HSE06 gives interstitial O near the interface of amorphous Al2O3 on amorphous In3GaZn2O8 (2.6 Å into the amorphous In3GaZn2O8 from interface 2, bonded to 1 O + 1 Zn at charge +1, bonded to 1 Ga + 1 In + 1 Zn at charge -2) (remark: one site in one model; a metastable level; its depth differs with its charge; this method missed its lab check) an E(-1/-2) − EV, with EV of amorphous In3GaZn2O8 of 1.24 eV, an EC − Et (-1/-2, a-In3GaZn2O8) of 1.03 eV, an E(-1/-2) − EV, with EV of amorphous Al2O3 of 1.73 eV and an EC − Et (-1/-2, a-Al2O3) of 3.71 eV. HSE06 gives Ga on Hf's site near the interface of amorphous HfO2 on amorphous In3GaZn2O8 (5.8 Å into the amorphous HfO2 from interface 2, at a site bonded to 6 O) (remark: one site in one model; a metastable level; involves a charge at which the stack's own anions bond to each other; this method missed its lab check) an E(+1/0) − EV, with EV of amorphous In3GaZn2O8 of 1.71 eV, an EC − Et (+1/0, a-In3GaZn2O8) of 0.55 eV, an E(+1/0) − EV, with EV of amorphous HfO2 of 1.62 eV and an EC − Et (+1/0, a-HfO2) of 3.94 eV.